| crystal | space group | theory | result |
|---|---|---|---|
| Ag₃NbSe₄ | P-43m | r²SCAN | density 5.09 g/cm³; energy above competing phases -41 meV/atom; cohesive energy 3.64 eV/atom |
| MgGeTeO6 | P-31c | r²SCAN+rVV10 | formation energy -1.86 eV/atom |
| Pd₁₅Te₄ | P2₁3 | r²SCAN | formation energy -0.21 eV/atom |
| Mg9CdZn10O20 | Pm | r²SCAN+rVV10 | electron effective mass 0.32 m_e |